{"formula": "amorphous SiO2 with 4.1 OH per nm²", "case": "bis(cyclopentadienyl)dimethylhafnium adsorbed on a full inhibitor layer of bis(dimethylamino)dimethylsilane (bound by SiMe2(NMe2)2 + H* → SiC4H12N* + C2H7N; 2.1 per nm²), less one molecule per cell,, 1.45 nm² cell, gas at 10 Pa", "xc": "transition-state theory on r2SCAN+rVV10", "remark": "not checked against measurements; one patch of a glass that a learned potential made; the reference layer relaxed to a lower form; the slab has a lower form; with estimated vibrations", "log10(equilibrium coverage) of the molecularly adsorbed species at 250 °C, as a fraction of sites and with reactions neglected": -6.9}